{"compound": "wurtzite BeO", "space_group": "P63mc", "system": "silicon dopant on a beryllium site, charge +2", "method": "r2SCAN", "Si off-centering distance d_off [Å]": 0.02}
{"compound": "tetragonal rutile SnO2", "system": "silicon dopant on a tin site, neutral", "method": "r2SCAN", "Si off-centering distance d_off [Å]": 0.00}